Calculated properties

ordered CuIn0.5Ga0.5S2 (I-4), under uniaxial strain of +1.5% in the [110] direction, other dimensions fixed | DFT (PBEsol) | min. optical phonon freq. at Γ (imag. as negative): 75.97 cm-1
ZnCd3As4O14 (C2) | DFT (PBEsol) | atomic volume: 13 Å3/atom
GaIn4BSb6 (C222) | DFT (PBEsol) | formation energy per atom: 0.1 eV per atom
Y2O2Se (P-3m1), +1.2% biaxial strain in the (0001) plane | hybrid DFT (HSE06) | computed direct band gap: 3.486 eV
Cu2HgO4 (I41/amd), on the lattice of Cu2ZnO4 | hybrid DFT (HSE06) | computed direct band gap: 2.223 eV
SnBi2ZnO6 (R3) | DFT (r2SCAN) | formation energy per atom: -1.5 eV per atom
Co2CaSi2 (I4/mmm), +1.2% biaxial strain parallel to (001) | hybrid DFT (HSE06) (remark: without LO-TO splitting) | highest Γ-point phonon frequency: 394 cm-1
ZnAu3 (Pm-3m) | MACE-MPA-0 (machine-learned potential) | formation energy per atom: -0.1 eV per atom